Formula, System, Functional, Remark, Mean length of the stretching bonds [Å]
amorphous SiO2 with a surface OH density of 4.1 nm⁻², "band of the C-H stretch of CH3 bonded to C (one mode per cell) at the reacting site before the step O-H* + O-Hf(NEtMe)3* → (O)2Hf(NEtMe)2* + HNEtMe (earlier: Hf(NEtMe)4 binds at O-H and loses NEtMe as HNEtMe), 1.5 nm² cell", rev-vdW-DF2, "one small patch, and a learned potential made the glass", 1.102
clean Si(111)-2×2 with adatoms, "band of the antisymmetric Sn-H stretch of SnH3 bonded to Si (2 modes per cell) at the reacting site after the step SnH4(g) → SnH3* + H* (at an adatom and the nearest rest atom (bare Si and bare Si)), 1.5 nm² cell", PBEsol, the product may have lower forms, 1.717